DFT results

[r2SCAN+rVV10] tetragonal Na5BaSb3 (P4/mmm, no. 123): net spin moment = 0.00 μ_B/atom
[optB86b-vdW] monoclinic SrCaBr4 (P2/c, no. 13): net spin moment = 0.00 μ_B/atom